{"compound": "lithium hexafluoroplatinate(IV) (Li₂PtF₆)", "space_group": "P4₂/mnm, tetragonal", "system": "(001) slab, 13.7 Å thin film", "method": "HSE06@PBE", "valence band maximum below the vacuum level [eV]": 8.5}